Simulation summary

| Compound | System | Theory | Remark | E(layer 3) − E(layer 6) [eV] | Segregation energy from the sixth to the fourth atomic layer, negative if favourable [eV] |
|---|---|---|---|---|---|
| Ge(110)-H surface | neutral Se atom on Ge's site, surface supercell of 1.36 nm² | rev-vdW-DF2//r2SCAN+rVV10 | r2SCAN+rVV10 missed its lab check | 0.02 | -0.02 |